Within r2SCAN+U with independent particles and r2SCAN+U's gap, where absorption reaches 1 per μm, inverse spinel nickel ferrite (space group Imma) (remark: by direct transitions alone, 0.71 eV above the indirect gap) is found to have a photon energy at which absorption reaches 1 per μm of 2.41 eV.